Simulation summary

We ran PET-OMat-S (machine-learned potential) on a neutral Pt vacancy (site 1 of 4) in Pt$_{9}$Sn$_{2}$Bi in P4/mmm (24-atom cell, from the pure elements) and found that its formation energy is 0.28 eV.
We ran r2SCAN+rVV10 on a neutral Ge vacancy (site 9 of 10) in SnGe$_{10}$Si in P3m1 (48-atom cell, from the pure elements) (remark: doubtful) and found that its formation energy is 2.27 eV.
We ran PBEsol on a neutral Cd vacancy (site 1 of 6) in ordered Cd$_{0.75}$Zn$_{0.25}$S in P3m1 (48-atom cell, from the pure elements) and found that its formation energy is 3.89 eV.
When a neutral In-on-Al antisite in ordered In$_{0.5}$Al$_{0.5}$P$_{0.5}$Sb$_{0.5}$ in P2$_{1}$/m (32-atom cell, from the pure elements) is calculated with HSE06 (remark: doubtful: it includes the strain energy of another functional's geometry), the formation energy is 0.81 eV.
When a neutral Ag vacancy in YPtAg2 in I4/mmm (36-atom cell, from the pure elements) is calculated with MS1 (remark: doubtful: it includes the strain energy of another functional's geometry), the formation energy is 0.91 eV.
When a neutral Ni vacancy in Ta$_{2}$V$_{3}$Ni in R-3m (24-atom cell, from the pure elements) is calculated with HSE06 (remark: doubtful: it includes the strain energy of another functional's geometry), the formation energy is 3.11 eV.
When the neutral Sb self-interstitial in Sc$_{4}$C$_{2}$SbP in P-6m2 (32-atom cell, from the pure elements) is calculated with r2SCAN+SOC, the formation energy is 1.73 eV.
We ran SevenNet-l3i5 (machine-learned potential) on a neutral Ir vacancy in TiIrPt$_{2}$ in P4/mmm (32-atom cell, from the pure elements) and found that its formation energy is 1.52 eV.
When a neutral In-on-Se antisite (site 1 of 3) in In4Se3S in Imm2 (32-atom cell, from the pure elements) is calculated with optB88-vdW (remark: doubtful: it includes the strain energy of another functional's geometry), the formation energy is 2.15 eV.
When a neutral Cu-on-Si antisite in Zr2Cu2GeSiSb2 in P-4m2 (32-atom cell, from the pure elements) is calculated with PET-OMat-S (machine-learned potential), the formation energy is 0.90 eV.
We ran PET-OMat-S (machine-learned potential) on a neutral Ru vacancy in RuIr$_{3}$ in Pm-3m (32-atom cell, Ru-rich) and found that its formation energy is 1.46 eV.
When a neutral Pd vacancy in CePdSb$_{2}$ in P4/nmm (32-atom cell, from the pure elements) is calculated with r2SCAN-L (remark: doubtful: it includes the strain energy of another functional's geometry), the formation energy is 0.77 eV.
When neutral interstitial Li in Sr$_{3}$FeN$_{3}$ in P6$_{3}$/m (28-atom cell, from the pure elements) is calculated with HSE06 (remark: doubtful: it includes the strain energy of another functional's geometry), the formation energy is 0.94 eV.
When a neutral In vacancy (11-fold site) in ScCoIn$_{5}$ in P4/mmm (28-atom cell, from the pure elements) is calculated with HSE06 (remark: doubtful: it includes the strain energy of another functional's geometry), the formation energy is 1.01 eV.
We ran PET-OMat-S (machine-learned potential) on the neutral Te self-interstitial in BaMo$_{6}$Te$_{8}$ in R-3 (30-atom cell, from the pure elements) and found that its formation energy is 1.83 eV.
We ran PBEsol on a neutral Ag vacancy in AgF in P6$_{3}$/mmc (36-atom cell, F-rich) and found that its formation energy is -1.03 eV.
We ran MACE-MPA-0+D3(BJ) (machine-learned potential) on a neutral Sn-on-Mg antisite (site 2 of 3) in Mg$_{3}$Sn$_{5}$O$_{8}$ in Pm (32-atom cell, from the pure elements) and found that its formation energy is 3.31 eV.
We ran N12 on a neutral Ru-on-Y antisite in YRuPO in P4/nmm (32-atom cell, from the pure elements) (remark: doubtful: it includes the strain energy of another functional's geometry) and found that its formation energy is 8.45 eV.
When a neutral Fe vacancy (site 1 of 3) in Ti4Fe3Pd in P4/mmm (32-atom cell, from the pure elements) is calculated with r2SCAN (remark: doubtful), the formation energy is 1.61 eV.
When neutral interstitial Li in LaYBi$_{2}$ in R-3m (28-atom cell, from the pure elements) is calculated with HSE06 (remark: doubtful: it includes the strain energy of another functional's geometry), the formation energy is -0.04 eV.
We ran MACE-MPA-0 (machine-learned potential) on a neutral La vacancy (13-fold site) in MgLa$_{2}$Y in C2/m (32-atom cell, from the pure elements) and found that its formation energy is 1.60 eV.
When a neutral Nb vacancy in Ta$_{2}$NbN$_{3}$ in Amm2 (30-atom cell, from the pure elements) is calculated with PBEsol, the formation energy is 3.81 eV.
When a neutral Mg-on-Cu antisite (site 1 of 3) in Mg4RhCu3 in P4/mmm (32-atom cell, from the pure elements) is calculated with HSE06 (remark: doubtful: it includes the strain energy of another functional's geometry), the formation energy is 0.50 eV.
When neutral interstitial O in Cs$_{2}$Pt$_{3}$Te$_{4}$ in Fmmm (36-atom cell, from the pure elements) is calculated with r2SCAN+D3(BJ)-ATM (remark: doubtful: it includes the strain energy of another functional's geometry), the formation energy is -0.38 eV.
When a neutral P-on-Al antisite (next to 1 P and 3 Sb) in Al5P2AsSb2 in Cm (30-atom cell, from the pure elements) is calculated with PET-OMat-S (machine-learned potential), the formation energy is 1.66 eV.
We ran vdW-DF2 on a neutral Mg-on-In antisite (6-fold site) in MgCdIn4O8 in R3m (28-atom cell, from the pure elements) (remark: doubtful: it includes the strain energy of another functional's geometry) and found that its formation energy is -2.19 eV.
We ran r2SCAN on a neutral Ir-on-Al antisite (4-fold site) in IrAl$_{6}$Si$_{2}$ in P31m (27-atom cell, from the pure elements) and found that its formation energy is -0.70 eV.
We ran r2SCAN+SOC on a neutral Y-on-Ca antisite (8-fold site) in Ca$_{3}$YPt$_{4}$ in I4/mmm (32-atom cell, from the pure elements) (remark: doubtful: it includes the strain energy of another functional's geometry) and found that its formation energy is -1.11 eV.
When a neutral La vacancy (8-fold site) in La3Ir3Ga2 in P21/m (32-atom cell, from the pure elements) is calculated with vdW-DF-C09 (remark: doubtful: it includes the strain energy of another functional's geometry), the formation energy is 4.06 eV.
We ran HSE06 on a neutral Ta vacancy (next to 2 As and 4 P) in Ta$_{2}$Nb$_{4}$As$_{3}$P$_{3}$ in Imm2 (48-atom cell, from the pure elements) (remark: doubtful: it includes the strain energy of another functional's geometry) and found that its formation energy is 4.53 eV.
When a neutral Mn-on-Co antisite in V6MnCo in P4/mmm (32-atom cell, from the pure elements) is calculated with PBEsol, the formation energy is -0.19 eV.
We ran r2SCAN+SOC on a neutral Si vacancy (9-fold site) in La$_{2}$PtSi$_{2}$ in C2/m (30-atom cell, from the pure elements) (remark: doubtful: it includes the strain energy of another functional's geometry) and found that its formation energy is 2.30 eV.